Within HSE06, Ni substituting for Zn (Ni_Zn) (site 1 of 2) in ordered Mg0.5Zn0.5Se (space group Cm) (under +0.8% of biaxial strain in the (10-10) plane ({211} on the underlying cubic axes), 1 in 8) (remark: doubtful) is found to have a calculated largest spacing between adjacent energy levels near the Fermi level of 1.959 eV.

Sn2Ge2SeTe3 (space group Pm) was studied in HSE06, where its calculated band gap equals 0.72 eV.

Within BLYP, Hf substituting for Ta (Hf_Ta) in tantalum phosphide (TaP) (space group I41md) (1 in 18) (remark: doubtful: it includes the strain energy of another functional's geometry) is found to have a substitutional energy of -0.49 eV.

Neutral antisite In on the Au sublattice (In_Au) in NiAuIn4 (space group P4/mmm) (24-atom cell, from the pure elements) was studied in r2SCAN+SOC, where its formation enthalpy equals 1.20 eV.

Within PBEsol, CsZnAs (space group C2/m) is found to have an elastic-constant Debye temperature TD of 157.3 K.

Within BEEF-vdW, a (110)-oriented AuSn4 surface (space group I41/a) (8.8 Å film) is found to have a density of states within about 0.2 eV of the Fermi energy of 0.452 states/eV per atom.

A (110) thin film of TiFe2Rh (about 8 Å thick, with Os for the outermost Fe) was studied in PBEsol, where its net magnetic moment μ equals 0.68 Bohr magnetons per atom.

Within r2SCAN+SOC, CaAg4Bi (space group F-43m) is found to have a density of states within about 0.4 eV of the Fermi energy of 0.341 states/eV per atom.

Within r²SCAN, a (010)-oriented ordered In0.25Ga0.75P0.5As0.5 surface (space group Cm) (8.0 Å film) is found to have an E_vac − E_VBM of 5.38 eV.

Within PBEsol, ordered BeSe0.5Te0.5 (space group I-42d) is found to have a formation energy from the elements of -0.55 eV atom⁻¹.

Neutral antisite Pt on the La sublattice (Pt_La) (site 6 of 7) in La7RuPt4 (space group Cm) (36-atom cell) was studied in r²SCAN, where its density of states within about 0.4 eV of the Fermi energy equals 0.671 states/eV per atom.

Ga substituting for Cd in K2CdAsH (space group P21/m) (1 in 8) was studied in r2SCAN+D3(BJ) (remark: doubtful), where its cell spin magnetic moment equals 0.000 Bohr magnetons and its maximum local spin moment equals 0.000 Bohr magnetons.

ordered TiTa0.5Nb0.5C2 (space group I4/mmm) was studied in r²SCAN, where its density of states within about 0.4 eV of the Fermi energy equals 0.283 states/eV per atom.

Within r²SCAN, a neutral Ca interstitial in CaSb (space group P-62m) (36-atom cell) (remark: doubtful: the cell's symmetry or starting geometry may have kept it from a lower structure) is found to have a maximum host-atom displacement Δr_max of 0.455 Å.

Neutral antisite Mg on the Sb sublattice (Mg_Sb) (5-fold site) in MgLa2Ni4Sb3 (space group P-4m2) (30-atom cell) was studied in r2SCAN+rVV10, where its density of states within about 0.4 eV of the Fermi energy equals 0.584 states/eV per atom.

Pd6InSn (space group P-6m2) was studied in PBEsol, where its mean atomic volume equals 15.7 Å^3/atom.